KRb5Ag2Br4 [C2/m, #12] (-2.25% uniaxial strain along [100]) was studied in r²SCAN, where its electron band mass equals 0.68 m_0.
Within HSE, rhombohedral NiCdF<sub>6</sub> [R-3] is found to have an electron band mass of 2.91 m_0.
monoclinic C<sub>7</sub>H<sub>8</sub>Te [P2<sub>1</sub>] (keeping the C<sub>7</sub>H<sub>8</sub>Se lattice) was studied in r2SCAN+D3(BJ) (remark: doubtful), where its electron band mass equals 2.28 m_0.
Within LDA, C8H26Al2N4 [P-1] (at 4.5 GPa) is found to have an electron band mass of 1.40 m_0.
Within rev-vdW-DF2, trigonal Al<sub>6</sub>Se<sub>5</sub>S [P3m1] (at 1 gigapascals) is found to have an electron band mass of 0.42 m_0.
orthorhombic Se [C222<sub>1</sub>] (uniaxial [010] strain of -1%) was studied in TASK (remark: doubtful), where its electron band mass equals 0.75 m_0.
Within r²SCAN, Cs2KCoC6N6 [Fm-3m] (remark: doubtful: two programs disagree under PBEsol) is found to have an electron band mass of 5.56 m_0.
Within GGA-PBEsol, tetragonal CuAlBr<sub>4</sub> [I-4] is found to have an electron band mass of 0.33 m_0.
Within rVV10, C11H15CuCl2N2O2 [P1] (remark: doubtful: the cell isn't fully relaxed) is found to have an electron band mass of 5.73 m_0.
rhombohedral Mg<sub>2</sub>Hg<sub>2</sub>ZnSe<sub>5</sub> [R3m] was studied in LMBJ, where its electron band mass equals 0.16 m_0.
Within HSE, monoclinic CdZrSi<sub>2</sub>O<sub>7</sub> [C2] (uniaxial [100] strain of -3%) is found to have an electron band mass of 0.55 m_0.
rhombohedral Al<sub>4</sub>C<sub>3</sub> (shear strain of +2.25% between the [0001] and [11-20] directions) was studied in r2SCAN+rVV10 (remark: doubtful), where its electron band mass equals 0.36 m_0.
Within r2SCAN+rVV10, monoclinic SnSi<sub>4</sub>O<sub>9</sub> [C2] (at 4.5 gigapascals) (remark: doubtful) is found to have an electron band mass of 1.38 m_0.
tetragonal SrPbMo<sub>2</sub>O<sub>8</sub> [I-4] was studied in revTPSS, where its electron band mass equals 1.55 m_0.
monoclinic C<sub>7</sub>H<sub>6</sub>N<sub>2</sub> [P2<sub>1</sub>] (at 2 gigapascals) was studied in SCAN+rVV10, where its electron band mass equals 2.59 m_0.
Within GGA-PBEsol, KRb5Au2Br4 [C2/m] (remark: doubtful) is found to have an electron band mass of 0.77 m_0.